Computed values

LDA on r²SCAN+rVV10 geometries predicts that a slab model of the antipolar orthorhombic Pbca Hf<sub>0.5</sub>Zr<sub>0.5</sub>O<sub>2</sub> (001) surface (free-standing, 6 cation layers) (indexed with a = 10.0 Å, b = 5.2 Å, c = 5.1 Å, Hf and Zr on alternating planes, each surface with 2 NH in place of O per 53 Å²) (remark: not checked against measurements) has a surface formation energy (mean of both faces, relative to the crystal and free NH3 and H2O at 0 K) of 2.60 J m⁻², an energy measured from bulk monoclinic (P21/c) and reservoirs of free NH<sub>3</sub> and H<sub>2</sub>O at 0 K of 736.5 meV per cation and a relative energy of the parent bulk polymorph, referenced to bulk monoclinic P21/c of 27.2 meV per cation.
LDA on rescaled PBEsol geometries gives the titanium(III) nitride(331) surface [No. 225] (stepped surface vicinal to Ti-ended (111), unreconstructed, PBEsol ground-state edge termination at mid-range μ, 3-fold coordinated Ti as least-coordinated atom, 0.67 more N atoms per period than bulk and terraces) (remark: not checked against measurements) a surface formation energy (chemical potentials midway between the pure elements' limits) of 3.52 J m⁻².
LDA on r²SCAN+rVV10 geometries predicts that a free-standing (101) film of 2 cation layers cut from rutile (P42/mnm) SnO2 (bare) (remark: not checked against measurements) has a surface formation energy (mean of both faces) of 1.68 J m⁻², a relative energy with respect to the bulk rutile phase (P42/mnm) of 1429.0 meV per cation and an abs(E<sub>vac</sub>(top face) − E<sub>vac</sub>(bottom face)) of 0.00 eV.
PBEsol on r²SCAN+rVV10 geometries gives a nonpolar o-phase (Pbcn) ZrO<sub>2</sub> (111) film with 3 layers of metal ions and vacuum on both sides (clean slab, indexed to a 5.0 × 5.6 × 5.2 Å bulk cell) (remark: not checked against measurements; the Pbcn crystal isn't quite a minimum; it may have no barrier to the lower form; only metastable) a surface formation energy (mean of both faces) of 1.36 J m⁻², a ΔE<sub>tot</sub> w.r.t. the bulk P21/c phase of 842.2 meV per cation and an abs(E<sub>vac</sub>(top face) − E<sub>vac</sub>(bottom face)) of 0.41 eV.
one-shot HSE06 on r²SCAN+rVV10 orbitals and geometries predicts that a Pca2_1 HfO<sub>2</sub> (010) slab in vacuum (2 cation layers) (uncapped clean surfaces, c-axis polar) (remark: not checked against measurements; it may have no barrier to the lower form; only metastable) has a surface formation energy (mean of both faces) of 1.80 J m⁻² and a ΔE<sub>tot</sub> w.r.t. the bulk P21/c phase of 1549.8 meV per cation.
r²SCAN on r²SCAN+rVV10 geometries predicts that a free-standing (01-11) film of 6 cation layers cut from hexagonal (P-3m1) La<sub>2</sub>O<sub>3</sub> (2 O added as peroxide to each face per 55 Å² cell, 2×1, Miller indices referred to a 3.9 × 3.9 × 6.1 Å cell) (remark: not checked against measurements) has a surface formation energy (mean of both faces, relative to the crystal and free O2 at 0 K) of 0.55 J m⁻², an energy with respect to hexagonal bulk (P-3m1) and isolated O<sub>2</sub> molecules at 0 K of 155.1 meV per cation, a reaction energy per O added to the bare film as a peroxide from O<sub>2</sub> (negative if favourable) of -0.353 eV and an abs(E<sub>vac</sub>(top face) − E<sub>vac</sub>(bottom face)) of 0.00 eV.
r²SCAN on r²SCAN+rVV10 geometries predicts that an unsupported GaN(110) film (NaCl structure, Fm-3m, 9 cation layers) (zero adsorbate coverage) (remark: not checked against measurements; unsure, as the film's gap is nearly or fully closed in r2SCAN+rVV10; it may have no barrier to the lower form; only metastable) has a surface formation energy (mean of both faces) of 2.06 J m⁻², an energy above the bulk wurtzite phase (P63mc) of 1289.0 meV per cation and an abs(E<sub>vac</sub>(top face) − E<sub>vac</sub>(bottom face)) of 0.01 eV.
LDA on rescaled PBEsol geometries gives the nickel(243) surface [No. 225] (non-reconstructed, misoriented from the (111) plane) (remark: not checked against measurements) a surface formation energy of 2.87 J m⁻². Experimentally, Ni (Fm-3m) has a mean surface energy of 2.28 J/m² (solid-vapor surface).
r²SCAN on r²SCAN+rVV10 geometries predicts that a free-standing (101) film of 6 cation layers cut from rutile (P42/mnm) GeO2 (2×1 cell, with 2 × (O added as a peroxide) on each face per 46 Å² cell) (remark: not checked against measurements) has a surface formation energy (mean of both faces, relative to the crystal and free O2 at 0 K) of 2.20 J m⁻², an energy relative to bulk rutile (P42/mnm) and isolated O<sub>2</sub> at 0 K of 530.4 meV per cation, a reaction energy per O added to the bare film as a peroxide from O<sub>2</sub> (negative if favourable) of 0.593 eV and an abs(E<sub>vac</sub>(top face) − E<sub>vac</sub>(bottom face)) of 0.00 eV.